Computed values

[DFT (r2SCAN)] rhombohedral KLi6TaO6 (R-3m): average on-site harmonic force constant for potassium = 46 N/m, average on-site harmonic force constant for lithium = 97 N/m, average on-site harmonic force constant for tantalum = 494 N/m, average on-site harmonic force constant for oxygen = 194 N/m
[HSE06 with spin–orbit coupling] tetragonal Cu2InBSe4 (I-4): 900 K intrinsic carrier concentration = 1.2e+15 cm^-3
[DFT (r2SCAN)] monoclinic niobium dioxide (NbO2) (C2/m): rms vibrational amplitude of niobium along a single axis at T = 298 K = 0.062 Å, rms vibrational amplitude of oxygen along a single axis at T = 298 K = 0.085 Å
[HSE06 with spin–orbit coupling] TeSe (P1), electrons: Seebeck coefficient α for a doping density of 1e+18/cm³ at 900 K = -480 μV/K, Seebeck coefficient α for a doping density of 1e+19/cm³ at 900 K = -380 μV/K, Seebeck coefficient α for a doping density of 1e+20/cm³ at 900 K = -221 μV/K, Seebeck coefficient α for a doping density of 1e+21/cm³ at 900 K = -122 μV/K
[DFT (r2SCAN)] orthorhombic sodium triniobate (NaNb3O8) (Pmmn): c_v at 298 K = 0.528 J/(g K)
[DFT (r2SCAN)] triclinic Tl2Te3O7 (P-1), calculated at 300 K: third-order force as a percentage of the second-order force for classical thermal displacements = 17, percent of heat-carrying phonon scattering due to four-phonon processes = 21, percentage contribution of tunneling to thermal conductivity = 50
[r²SCAN+U] tetragonal Ba2HfVO6 (I4/mmm): average frequency weighted by the Ba partial VDOS = 116 cm^-1, average frequency weighted by the Hf partial VDOS = 159 cm^-1, average frequency weighted by the V partial VDOS = 299 cm^-1, average frequency weighted by the O partial VDOS = 386 cm^-1
[DFT (r2SCAN)] K4Na2TeO6 (P21/c): highest polar longitudinal optical phonon frequency = 630 cm^-1
[DFT (r2SCAN)] orthorhombic ordered In0.5Al0.5N (Pna21): average on-site harmonic force constant for indium = 247 N/m, average on-site harmonic force constant for aluminum = 331 N/m, average on-site harmonic force constant for nitrogen = 282 N/m
[DFT (r2SCAN)] cubic hafnium(IV) nitride (I-43d): Fröhlich coupling constant α for electrons = 0.642, electron polaron binding energy E_p = 49 meV, polaronic electron mass = 0.45 mₑ, Fröhlich α (holes) = 0.881, binding energy of the hole polaron = 67 meV, polaron mass for holes = 1.0 mₑ
[HSE06 with spin–orbit coupling] KIO4 (I41/a), electrons: maximum power factor divided by relaxation time at 300 K = 3.4 ×10¹⁰ W/(m K² s), maximum power factor divided by relaxation time at 600 K = 9.0 ×10¹⁰ W/(m K² s), maximum power factor divided by relaxation time at 900 K = 15 ×10¹⁰ W/(m K² s)
[r²SCAN with spin–orbit coupling] monoclinic AsTeSe3 (P21/m), electrons (remark: The undoped crystal's own electrons and holes change the coefficient by 10 μV/K or more up to 10²¹ per cm³ at 300 K, up to 10²¹ at 600 K and up to 10²¹ at 900 K, and the second set's often at heavier doping and lower temperature too. Those values, of which some even have their sign reversed, hang on the overlap, and on giving electrons and holes the same relaxation time. r2SCAN can close a real gap. HSE06 gives these bands no gap): Seebeck coefficient α for a doping density of 1e+18/cm³ at 600 K = 1 μV/K, Seebeck coefficient α for a doping density of 1e+19/cm³ at 600 K = 1 μV/K, Seebeck coefficient α for a doping density of 1e+20/cm³ at 600 K = 1 μV/K, Seebeck coefficient α for a doping density of 1e+21/cm³ at 600 K = 2 μV/K